According to PBE+D3(BJ), a sheet of indium monosulfide (InS) has an ionization energy of 6.40 eV. At the DFT (LDA) level, a sheet of WMo2S6 in Cm (2 layers) shows a calculated Eg of 1.20 eV. At the DFT-PBE level, the 4H-silver(0001) surface in P63/mmc (7.2 Å film) shows an electronic density of states near the Fermi level (within about 0.2 eV) of 0.305 states/eV per atom. According to HSE06@PBE, cadmium sulphide (CdS) in P63/mmc has a calculated Eg of 1.65 eV. In experiments on CdS (P63mc), the band gap is 2.4 eV (295 K). At the PW91 level, the TiNbGa2(110) surface in Pmmm (4.5 Å film) shows a WF of 4.83 eV. At the DFT (LDA) level, the Ge2Si(100) surface in C2/m (11.9 Å film, hydrogen-capped) shows a calculated Eg of 1.00 eV. According to DFT-PBEsol, Sc3BiO4S2 in Amm2 has a V/N of 14.7 Å3/atom. According to hybrid DFT (HSE06), a neutral As vacancy in In3PAs2 in I-4m2 (under -1.5% of biaxial strain in the (001) plane, 30-atom cell) has a maximum local spin moment of 0.058 Bohr magnetons. According to DFT (LDA), the Cu2Al5(010) surface in P-1 (11.3 Å film) has a surface formation energy of 1.18 J/m2. According to DFT-PBE, the PdNiGe2(100) surface in Pmn21 (3.6 Å film) has an electronic density of states near the Fermi level (within about 0.4 eV) of 0.581 states/eV per atom. According to r²SCAN+D3(BJ), a sheet of indium monotelluride (InTe) in R3m (2 layers) has an electron affinity (EA) of 3.96 eV. According to DFT (r2SCAN), the HfZr2N3(010) surface in Immm (4.5 Å film) has a ⟨dNN⟩ of 2.216 angstrom, a geometric slab thickness excluding atomic radii of 2.364 angstrom and a shortest interatomic contact of 2.162 angstrom. According to DFT-PBEsol, a neutral missing Ba atom (v(Ba)) in barium aluminum tantalate (Ba2AlTaO6) in Fm-3m (40-atom cell) (remark: doubtful: the moment doesn't fit the electron count, so bands are partly filled on this k-mesh) has a net magnetic moment of the simulation cell (spin only) of 0.667 Bohr magnetons and a maximum local spin moment of 0.028 Bohr magnetons. According to PW91, the clinopyroxene magnesium metagermanate(001) surface (10.2 Å film) has an electron affinity (EA) of 3.57 eV. At the PBE+D3(BJ) level, a sheet of rhombohedral tungsten disulfide (1 layer) shows a CBM effective mass of 0.32 m_0. According to DFT-PBE, ordered Co2Hf0.5Zr0.5Si2 in Cmmm has an electronic density of states near the Fermi level (within about 0.4 eV) of 0.583 states/eV per atom. According to DFT (r2SCAN), a sheet of AlB3P4 in C2/m (1 layer) has an ionization energy of 5.50 eV. At the DFT-PBEsol level, the (111) surface of Mg2Si in Fm-3m (11.0 Å film) shows an electron affinity (EA) of 2.89 eV. According to DFT-PBEsol, a neutral Si-on-Ge antisite defect (Si(Ge)) (site 2 of 5) in ordered Si0.5Ge2.5N4 in Pm (28-atom cell, from the pure elements) has an E_form of -2.32 eV. At the DFT (r2SCAN) level, the (110) surface of LaPt2Si2 in P4/nmm (8.5 Å film) shows a WF of 3.98 eV. According to DFT (r2SCAN), In3Sn in Fm-3m (remark: doubtful: the cell and its end members may not have kept one structure) has a mixing enthalpy (reference states: In and Sn, both in space group Im-3m) of -23.04 meV per atom. According to PW91, Fe3Co2Ni in P4/mmm has an electronic density of states near the Fermi level (within about 0.4 eV) of 0.930 states/eV per atom, a spin polarization around the Fermi energy of -67.72 % and a maximum local spin moment of 2.858 Bohr magnetons. According to rSCAN, the Li2SbNbO6(11-20) surface in R-3 (10.4 Å film) has an ionization energy of 7.56 eV. At the DFT-PBEsol level, ordered SrHf0.5Ti0.5O3 in P4mm shows a density ρ of 6.416 g/cm^3, a ⟨dNN⟩ of 2.085 angstrom, a unit-cell parameter a of 5.624 angstrom, a c of 4.072 angstrom and an average nearest-neighbor distance around Sr (CN = 8) of 2.762 angstrom.